DFT results

Within the RPA on formation and cohesion (on r2SCAN's orbitals), alpha-zinc thioaluminate is found to have a formation energy from exact exchange plus RPA correlation (EXX+RPA) of -1.30 eV per atom and a cohesive energy in the random-phase approximation of 3.95 eV per atom. Within r2SCAN+rVV10, strontium iodide (SrI2) [P-3m1, #164] is found to have a G-modulus of 6 GPa and a Young's modulus E of 16 GPa. Within the learned potential PET-OMATPES, at its own relaxed structure and not DFT's, CoZnPF [P2_1/m, #11] is found to have a MLIP-relaxed volume of 12.50 Å³/atom, a ML-potential energy of formation for structures optimised with the same potential of -1.165 eV per atom and a ML-potential decomposition energy (negative if stable, all structures relaxed with the same potential) of 72 meV/atom. Within r2SCAN+rVV10, MgMo2Se7 [P2_1, #4] is found to have a formation energy per atom of -0.70 eV per atom. Al2GeSb2 [I41md] was studied in r2SCAN+rVV10, where its cell volume per atom equals 28.0 Å³/atom. Within PBEsol, SrFeAlTiN2 [P2_1/m, #11] is found to have a B0 of 124 GPa. A (100) slab of YMnSiO5 [C2/c, #15] was studied in r2SCAN, where its surface energy σ equals 0.74 J/m². A (21-31) slab of Pd15P2 [R-3, #148] was studied in r2SCAN, where its surface energy σ equals 1.54 J/m². BaFeZnP2 [P4/nmm, #129] was studied in r2SCAN, where its cell volume per atom equals 20.2 Å³/atom. The (10-1) surface of Nb8Mn12Be3Al [P2/m] was studied in r2SCAN, where its surface energy σ equals 2.44 J/m². alumina (Al2O3) [Amm2, #38] was studied in DD-r2SCANH, where its calculated Eg equals 8.22 eV. In experiments on Al2O3 (α (sapphire), R-3c), the band gap is 8.8 eV. RbNaCoMnSe3 [C2, #5] was studied in r2SCAN, where its maximum local magnetic moment equals 4.08 μ_B, its μ_0M_s equals 0.00 T and its energy of the lowest non-ferromagnetic order relative to the ferromagnetic state equals -188 meV per magnetic atom. Within r2SCAN, the (111) surface of Cs4Mg3F10 [Cmce] is found to have a surface energy σ of 0.37 J/m². LuCuO3 [P6_122, #178] was studied in r2SCAN+U, where its cell volume per atom equals 11.9 Å³/atom. Cr2ZnGe [I4/mmm] was studied in r2SCAN, where its density equals 7.00 g/cm³, its energy above the lowest-energy combination of other phases equals 81 meV/atom, its cohesive energy equals 3.05 eV per atom and its electronic DOS g(EF) equals 0.47 per eV per atom. Within r2SCAN+rVV10, GeSiTe3 [P-31m] (no spin) is found to have a cell volume per atom of 29.0 Å³/atom. TlInSiF6 [Cmme, #67] was studied in HSE06, where its calculated minimum direct energy gap equals 3.30 eV. LiAgAt2 [P-42_1m, #113] was studied in r2SCAN, where its cell volume per atom equals 32.0 Å³/atom. NiFeAl2S5 [Cm, #8] was studied in r2SCAN+rVV10, where its density equals 3.62 g/cm³, its energy above the lowest-energy combination of other phases equals 47 meV/atom, its cohesive energy equals 4.52 eV per atom and its electronic DOS g(EF) equals 0.13 per eV per atom. SrTa2S6 [P-31m] (no spin) was studied in r2SCAN, where its calculated Eg equals 1.60 eV. Within r2SCAN, Fe3As [P6_3/mmc, #194] is found to have a cell volume per atom of 12.6 Å³/atom. NbSbSe4 [Cmc21] was studied in r2SCAN+rVV10, where its formation energy per atom equals -0.60 eV per atom. Bi2CoSnO6 [P2_1/c, #14] was studied in r2SCAN+U+rVV10, where its formation energy per atom equals -1.52 eV per atom. YMnO2(BO3) [P2_12_12_1, #19] was studied in r2SCAN+U, where its formation energy per atom equals -2.80 eV per atom. BaPt2O5 [C2/c] was studied in r2SCAN, where its formation energy per atom equals -1.29 eV per atom. Within r2SCAN+rVV10, Cu3AlP2 [R3m] is found to have a formation energy per atom of -0.25 eV per atom. Within r2SCAN+U, Ti3Ru2Ir3Si2O20 [Cmm2, #35] is found to have a cell volume per atom of 10.0 Å³/atom. YFe4Si2 [Pnnm] was studied in r2SCAN, where its formation energy per atom equals -0.39 eV per atom. YSc2Be3Al3Si3C9 [P6_3, #173] was studied in r2SCAN, where its net magnetization equals 0.00 μB/atom. Mn3Pd [P-4m2, #115] was studied in r2SCAN, where its maximum local magnetic moment equals 3.97 μ_B, its μ_0M_s equals 0.00 T, its magnitude of the spin polarisation of the Fermi-level density of states equals 0.00 % and its energy of the lowest non-ferromagnetic order relative to the ferromagnetic state equals -214 meV per magnetic atom. FeInO3 [R3m] was studied in r2SCAN+U, where its net magnetization equals 0.00 μB/atom. Within r2SCAN, InGa2Ge3 [R3m] is found to have a cell volume per atom of 22.9 Å³/atom.